Task: estimate the r²SCAN+SOC result for the neutral Pt_Ru defect in tetragonal RuRhPt₆ [No. 123] (cell size N_atoms = 32).
Answer: density of electronic states g(E) within roughly 0.4 eV on either side of the Fermi level 1.363 states/eV per atom

Q: What does PBEsol+U give for LaLiIn5 [P4/mmm]?
A: The density of electronic states g(E) within roughly 0.4 eV on either side of the Fermi level is 0.437 states/eV per atom.

Task: estimate the SG4 result for Sb substituting for V (12-fold site) in V5S4 [I4/m] (1 in 15).
Answer: density of electronic states g(E) within roughly 0.4 eV on either side of the Fermi level 0.781 states/eV per atom

Q: What does HISS give for the Te_Se defect in orthorhombic K₂AgVSe₄ [No. 70] (1 out of 16)?
A: The calculated largest Eg near the Fermi energy is 2.267 eV and the calculated ε(lowest unoccupied) − ε(highest occupied) is 2.267 eV.

Q: What does DFT-LDA give for trigonal RuGa₂Al₆ [No. 157]?
A: The density of electronic states g(E) within roughly 0.4 eV on either side of the Fermi level is 0.294 states/eV per atom.

Task: estimate the PET-OMat-S (machine-learned potential) result for monoclinic GaScInN₃ [No. 9].
Answer: Hill shear modulus 56.83 GPa, polycrystalline Young's modulus (Hill) 149.6 GPa, max. Γ phonon freq. (computed cell) 601.4 cm^-1, mixing enthalpy with respect to Imm2 GaIn₂N₃ and Imm2 GaSc₂N₃ 3.781 meV/atom, ν (Hill average) 0.317 and isotropic aggregate VP 6.306 km/s

Q: What does r2SCAN meta-GGA give for cubic Ga₄As₃N [No. 221]?
A: The atomic volume is 16.9 Å3/atom.

Q: What does vdW-DF3-opt1 give for monoclinic CaLaPtSi [No. 6]?
A: The atomic volume is 24.3 Å3/atom.

Q: What does HSE06 hybrid DFT give for the tetragonal ZrNi₂Si₂(100) surface [No. 139] (9.3 Å thick)?
A: The density of electronic states g(E) within roughly 0.2 eV on either side of the Fermi level is 0.454 states/eV per atom.

Task: estimate the DFT-LDA result for the neutral V_As defect (next to 1 B) in monoclinic Al₃B₂As₅ [No. 8] (cell size N_atoms = 30) (remark: doubtful).
Answer: total magnetic moment per cell 0.325 μ_B and max. atomic spin moment ms 0.027 μ_B

Task: estimate the HSE06 hybrid DFT result for the neutral V_W defect in hexagonal TiNbWN₃ [No. 174] (cell size N_atoms = 36) (remark: doubtful: the average over energy may be far from the value at the Fermi level itself, and can even change the other way).
Answer: density of electronic states g(E) within roughly 0.4 eV on either side of the Fermi level 0.111 states/eV per atom

Q: What does r2SCAN meta-GGA give for the orthorhombic Sr₂PtH₆(110) surface [No. 64] (5.1 Å thick)?
A: The ionization potential (IP) is 4.46 eV.

Task: estimate the DFT (PBEsol) result for the Sb_Te defect (4-fold site) in monoclinic AuInTe₂ [No. 4] (1 out of 16).
Answer: substitution energy 0.55 eV

Q: What does r2SCAN meta-GGA give for the orthorhombic Hf₂Zr₂CN(100) surface [No. 65] (3.8 Å thick)?
A: The mean nearest-neighbour (NN) spacing is 2.224 Å, the separation of the film's two opposite outermost atomic planes is 2.880 Å and the minimum distance between any two atoms is 2.202 Å.

Task: estimate the HSE06 hybrid DFT result for monoclinic MgZn₄SeS₄ [No. 8].
Answer: calculated energy band gap 2.83 eV

Task: estimate the r2SCAN meta-GGA result for monoclinic sodium strontium orthoborate [No. 14].
Answer: calculated largest Eg near the Fermi energy 4.598 eV and calculated ε(lowest unoccupied) − ε(highest occupied) 4.598 eV

Task: estimate the DFT (PBEsol) result for the (110) surface of CaTcF6 [Fm-3m] (8.8 Å film).
Answer: density of electronic states g(E) within roughly 0.2 eV on either side of the Fermi level 1.911 states/eV per atom

Task: estimate the HSE06 hybrid DFT result for Ca3EuBi2Sb4 [Cm].
Answer: calculated energy band gap 0.00 eV

Q: What does HSE12s give for trigonal Zr₃Ti₃GeSi₂ [No. 157]?
A: The density of electronic states g(E) within roughly 0.4 eV on either side of the Fermi level is 0.511 states/eV per atom.

Task: estimate the r²SCAN+SOC result for rhombohedral MgHgZn₂S₄ [No. 160] (remark: doubtful: it includes the strain energy of another functional's geometry).
Answer: E_form -0.95 eV atom⁻¹

Q: What does HSE06 hybrid DFT give for the neutral Se_Sn defect in rhombohedral TiSn₃S₆Se₂ [No. 166] (24-atom supercell, referenced to the pure elements) (remark: doubtful: it includes the strain energy of another functional's geometry)?
A: The defect formation energy is 2.32 eV.

Task: estimate the sX-LDA result for the Sn_Se defect in zinc monoselenide (1 out of 16).
Answer: calculated ε(lowest unoccupied) − ε(highest occupied) 0.000 eV, total magnetic moment per cell 2 μ_B and max. atomic spin moment ms 0.650 μ_B

Task: estimate the r2SCAN meta-GGA result for the (10-11) surface of Zr2N2Se [P63/mmc] (12.2 Å film).
Answer: E_surf 1.74 J m-2

Q: What does PET-OMat-S (machine-learned potential) give for tetragonal Ni₃AuZn₂ [No. 123]?
A: The atomic volume is 12.8 Å3/atom.